{"formula": "WMo3", "sg": "Immm", "case": "(010) surface, 6.7 Å film", "xc": "DFT-PBEsol", "WF [eV]": 4.79}
{"formula": "Ge3Si3N8", "sg": "No. 6", "xc": "PBEsol+D3", "atomic volume [Å³ per atom]": 11.5}
{"formula": "Fe2Co", "sg": "Fmmm", "case": "(010) surface, 7.9 Å film", "xc": "DFT-PBEsol", "near-Fermi-level density of states (DOS, window half-width ≈ 0.2 eV) [states/eV per atom]": 0.938, "spin polarization around the Fermi energy [%]": -51.14, "largest local magnetic moment (spin contribution) [Bohr magnetons]": 2.683}
{"formula": "LaSbTe", "sg": "No. 129", "case": "neutral La vacancy (V_La), 24-site supercell", "xc": "DFT-PBEsol", "mean radial displacement of the defect's first coordination shell (positive outward) [Å]": -0.019, "largest atomic shift in the host crystal [Å]": 0.082}
{"formula": "rock-salt HfC", "sg": "Fm-3m", "case": "(001) surface, 13.9 Å film", "xc": "DFT-PBEsol", "WF [eV]": 4.19, "observed": "HfC (Fm-3m): work function = 4 eV"}
{"formula": "Ru5Rh2(100) slab", "sg": "No. 12", "case": "13.2 Å slab", "xc": "DFT-r2SCAN", "WF [eV]": 4.70}
{"formula": "Ba10InAl10Bi", "sg": "No. 25", "case": "Y on the Ba site (Y_Ba) (next to 6 Al, 7 Ba, 2 Bi and 1 In), 10% Y doping", "xc": "DFT-PBE", "near-Fermi-level density of states (DOS, window half-width ≈ 0.4 eV) [states/eV per atom]": 0.560}
{"formula": "ZrSnS2Se2", "sg": "No. 10", "case": "P on the Se site (P_Se), 1 out of 8", "xc": "DFT (LDA)", "remark": "doubtful: it includes the strain energy of another functional's geometry", "energy of substitution [eV]": 1.63}